Calculated properties

Cs2ICl (Fm-3m, cubic) was studied in r2SCAN+rVV10, where its E_f equals -2.02 eV per atom.

Within r²SCAN, Zr2Si2AsTe (P4/nmm, tetragonal) is found to have an E_f of -0.86 eV per atom.

GaAs–AlAs alloy (25% AlAs) doped with Be to 10^18.35 cm⁻³, grown at 400 °C, anion share 1 and a hydrogen partial pressure of 10^−1 bar, with a post-growth anneal at 400 °C was studied in VASP (PBEsol), where its log10 of the free hole concentration p in cm⁻³ equals 18.26 and its dopant supersaturation equals -0.343 eV.

Within r²SCAN, a (1 1 1) slab of InCa (Pm-3m, cubic) is found to have a specific surface energy of 0.85 J/m^2.

HfO2: monoclinic HfO2 with 1 N and 1 O added, in charge state −1, structure c2ba30 was studied in our DFT code (PBEsol), where its net change in energy since the start equals -0.44 eV.

RaPd2 (Fd-3m) was studied in PBE, where its cell volume per atom equals 23.1 Å3/atom.

YGaGeO5 (C2/c) was studied in r²SCAN, where its cell volume per atom equals 11.6 Å3/atom.

Within r²SCAN, CrVO4-type TiPO4 is found to have a ρ_calc of 3.55 g/cm^3, an energy above the convex hull of competing phases of 19 meV atom⁻¹ and an atomisation energy per atom of 6.02 eV per atom.

Si: the Si(001) surface with 1 B, 2 Cl and 3 Si added, structure 4dcfb8 was studied in r²SCAN, where its net change in energy since the start equals -3.04 eV.

GaSe doped to 10^17.4 cm⁻³ with cadmium and grown at 900 °C in 10^−2.5 bar of hydrogen with the anion chemical potential a fraction 0.98 of the way from the anion-poor to the anion-rich limit was studied in HSE06 defect and phase energies in mass-action equilibrium, where its dopant supersaturation equals -0.0104 eV.

Within r2SCAN+rVV10, alpha-Al2O3 (R-3c) is found to have an E_f of -3.39 eV per atom. Experiment gives it a formation enthalpy of -1675.7 kJ/mol (corundum, single crystal, 298.15 K, combustion calorimetry).

Within our DFT code (LDA, charged gate), Br|Ge4|Cl at −0.7% strain with 10×10¹² electrons per cm² is found to have a Stark-effect gap shift ΔEg of -22 meV and a gate electrode voltage of 0.0796 V.

ThIn2Br6 (C2/c, monoclinic) was studied in HSE06, where its calculated min. direct gap equals 3.60 eV.

Within r²SCAN, RuAcGe (I41md, tetragonal) is found to have a total magnetic moment per atom of 0.00 μB/atom.

Within r²SCAN, Na3SbO4 (P2/c, monoclinic) is found to have an E_f of -1.83 eV per atom. As measured, Na3SbO4 (phase not stated) has a formation enthalpy of -352 kcal/mol, or -1.91 eV/atom (298 K).

Be2BaN2 (I4/mcm, tetragonal) was studied in r²SCAN, where its weighted surface energy of the Wulff shape equals 1.04 J/m^2, its fraction of the Wulff shape covered by the predominant {hkl} family equals 42 %, its degree of flatness of the equilibrium particle shape equals 1.37, its Wulff shape elongation equals 1, its Wadell sphericity of the Wulff polyhedron equals 0.94 and its energy of formation of a 5 nm nanocrystal equals -1.037 eV per atom.